When chalcopyrite ZnGeP2 [I-42d] is calculated with r²SCAN+D3 (remark: the highest polar mode's), the TO phonon at Γ is 402 cm⁻¹.

We ran BLYP on rock-salt CNb and found that its TO phonon at Γ is 473 cm⁻¹. When it is measured, the zone-centre TO phonon is 17 THz (zone-centre optical mode, TO and LO not distinguished).

When T′-Nd2CuO4 [I4/mmm] is calculated with r²SCAN+D3 (remark: the highest polar mode's), the TO phonon at Γ is 517 cm⁻¹.

We ran B3LYP on AlSb and found that its TO phonon at Γ is 307 cm⁻¹. As measured, AlSb (F-43m) has a zone-centre TO phonon of 318.8 cm⁻¹ (zincblende, 300 K, infrared reflection or Raman).

When orthorhombic GaNdO₃ is calculated with r²SCANh (remark: the highest polar mode's), the TO phonon at Γ is 609 cm⁻¹.

When rhombohedral ClO₃Rb [R3m] is calculated with revPBE (remark: it relaxed far from the starting structure; the highest polar mode's), the TO phonon at Γ is 901 cm⁻¹.

We ran r2SCAN on orthorhombic GeLi₂O₃ [Cmc2₁] (remark: the highest polar mode's) and found that its TO phonon at Γ is 810 cm⁻¹.

We ran BLYP on fluorite-type SrCl2 [Fm-3m] and found that its TO phonon at Γ is 116 cm⁻¹. In experiments on it, the zone-centre TO phonon is 148 cm⁻¹ (fluorite, 298 K).

We ran r²SCAN+rVV10 on spinel CdCr₂O₄ [Fd3̄m] (remark: the highest polar mode's) and found that its TO phonon at Γ is 606 cm⁻¹.

When α-ClCs is calculated with HSE06, the TO phonon at Γ is 80.2 cm⁻¹. Experiment gives it a zone-centre TO phonon of 100 cm⁻¹ (ClCs type, infrared absorption).

When fluorite CdF₂ is calculated with optB88-vdW, the TO phonon at Γ is 213 cm⁻¹. When it is measured, the zone-centre TO phonon is 209 cm⁻¹ (fluorite, 298 K).

When tetragonal O₄VY [I4₁/amd] is calculated with r²SCAN0 (remark: the highest polar mode's), the TO phonon at Γ is 846 cm⁻¹.